formula & case & method & remark & result \\
\hline
the aqueous cleavage of the Si-Si bond of Si(OSiH3)2(SiH3)-SiH3 (a cluster model of silicon under its native oxide) by water & 3 further explicit waters, in pure water, an alternative to the lowest path found, associative path & ωB97M-V/SMD//B3LYP-D4 & this method missed its lab check & activation free energy at 25 °C (largest rise from the reactants or any earlier minimum) 93.7 kJ/mol \\
OH-covered (0001) face of α-Al2O3 bearing 15.3 bridging OH groups per square nanometre & ordered monolayer of the silanetriol C11H26O4Si (O-H* + R-Si(OH)3 → O-Si(OH)2R* + H2O, R = 11-hydroxyundecyl), molecules packed at 3.41 per nm², 2 to a cell & BEEF-vdW on rev-vdW-DF2 geometries & not checked against measurements; the silanes aren't cross-linked & energy of reaction per attached molecule starting from the unfunctionalised substrate and the gas (negative if downhill) -0.70 eV \\
an isolated pair of neutral Br and Hf atoms & lowest electronic state found, relative to the separate atoms & scalar-relativistic ωB97M-V & not checked against measurements; lacks spin-orbit coupling, which matters here & potential energy of interaction with the atoms 1.8 Å apart 3.053 eV; potential energy of interaction with the atoms 2 Å apart -1.792 eV; potential energy of interaction with the atoms 2.2 Å apart -3.762 eV \\
a-SiO2 (4.1 OH/nm²) & band of the O-H stretch of hydrogen-bonded OH bonded to Si (one mode per cell) at the reacting site after the step O-H* + O-SiH3* → (O)2SiH2* + H2 (earlier: SiH3(NiPr2) binds at O-H and loses NiPr2 as HNiPr2), cell area 1.5 nm² & PBEsol & not checked against measurements; one small patch, and a learned potential made the glass; the product may have lower forms & surface-normal component of the infrared intensity per cell 0.2 km/mol \\